orthorhombic BaBiO₂Cl (Cmcm), (100)-oriented surface, d_slab = 5.8 Å by HSE => E_vac − E_CBM 3.3 eV
titanium dioxide-II (Pbcn), (100)-oriented surface, d_slab = 11.3 Å by WC => E_vac − E_CBM 5.3 eV [experiment: TiO2 (phase not stated): electron affinity = 3.9 eV]
Sc₄S₃Se₃, point defect Sn_Sc (next to 4 S and 2 Se) in a sheet, on 1 of 8 sublattice sites by GGA-PBE (remark: doubtful: the moment doesn't fit the electron count, so bands are partly filled on this k-mesh) => calculated largest spacing between adjacent energy levels near the Fermi level 0.428 eV, calculated occupied-unoccupied gap 0.000 eV
NaSbTe2 (P3m1), (11-20) surface, 7.8 Å film by GGA-PBEsol (remark: doubtful: the cells may differ in a second way, such as a distortion that only some of them made, so their differences needn't come from the stated change) => average nearest-neighbour interatomic distance 2.842 Å, minimum distance between any two atoms 2.722 Å
orthorhombic In₂TeS (Pmn2₁) by GGA-PBEsol => unit cell dimension a 4.190 Å, b 11.12 Å, lattice constant c 4.651 Å, mass density 5.966 g/cm³, average nearest-neighbour interatomic distance 2.673 Å, minimum distance between any two atoms 2.512 Å
ScGa3O6 (R3) by SCAN (remark: doubtful: it includes the strain energy of another functional's geometry) => ΔH_f -2.4 eV per atom
trigonal HfWCN (P31m) by r²SCAN => ΔH_f -0.7 eV per atom
monoclinic CoNiGeSi (P2₁) by GGA-PBE => minimum distance between any two atoms 2.359 Å
tetragonal Cr₂Tl (I4/mmm), (100)-oriented surface, d_slab = 6.1 Å by GGA-PBEsol (remark: doubtful) => work function φ 4.4 eV
Zn3S2Se (Imm2), (010) surface, 11.6 Å film by HSE06@PBE => E_vac − E_CBM 3.5 eV
fluorite-type cobalt disilicide, (111)-oriented surface, d_slab = 12.3 Å by GGA-PBE => calculated band-gap energy 0.0 eV
CoNi2Si6 (Immm), (100) surface, 5.7 Å film by r²SCAN (remark: doubtful) => density of states N(E) averaged over approximately E_F ± 0.2 eV 0.455 states/eV per atom
trigonal W₂SSe₃ (P3m1), neutral point defect S_W (next to 6 Se), 24 atoms/cell by PBE+D3(BJ) => avg. 1NN radial relaxation around the defect (+ outward, − inward) 0.030 Å, largest atomic shift in the host crystal 0.199 Å
monoclinic Ge₂BiSbTe₅ (Cm) by PET-OMat-S (machine-learned potential) => ΔH_f -0.1 eV per atom
WB (C2/c), neutral B vacancy, 32-atom cell, B-rich by r²SCAN (remark: doubtful: it includes the strain energy of another functional's geometry) => defect formation energy 0.2 eV
tetragonal InSi₂VO₈ (I-4m2), neutral point defect v_Si (site 1 of 2), 36 atoms/cell by PBE+U => M_tot per cell 4 μB, maximum local spin moment 1.158 μB
monoclinic YScAl₃N₅ (Cm) by SevenNet-0 (machine-learned potential) => highest zone-center phonon frequency of the computed cell 674.5 cm-1
RbCaF3 (Pm-3m), Ra substituting for Rb, 1 in 7 by GGA-PBEsol => calculated largest spacing between adjacent energy levels near the Fermi level 6.266 eV, calculated occupied-unoccupied gap 0.000 eV [experiment: undoped RbCaF3 (Pm-3m): band gap = 10.9 eV]
orthorhombic perovskite sodium tantalate (Pnma), (001)-oriented surface, d_slab = 5.5 Å by GGA-PBE => average nearest-neighbour interatomic distance 1.978 Å, slab thickness between the outermost nuclei 4.722 Å, minimum distance between any two atoms 1.819 Å
monoclinic Pd₂Ni₂AuIn₅ (Pm) by GGA-PBE (remark: doubtful: it includes the strain energy of another functional's geometry) => ΔH_f -0.2 eV per atom
Mg2ZnHgSeTe3 (Aem2) by MACE-MPA-0 (machine-learned potential) => ΔH_f -0.7 eV per atom
monoclinic BiSb₃Te₆ (Cm) by PBE+D3(BJ) => average interlayer spacing 6.205 Å
hexagonal close-packed titanium, (0001)-oriented surface, d_slab = 18.6 Å by GGA-PBE => surface energy per unit area 2.0 J m-2 [experiment: Ti (P63/mmc): mean surface energy = 1.7 J/m²]
tetragonal Hf₃Ge₂ (P4/mbm), (100)-oriented surface, d_slab = 10.7 Å by PET-MAD-S 1.6 (machine-learned potential) => surface energy per unit area 2.3 J m-2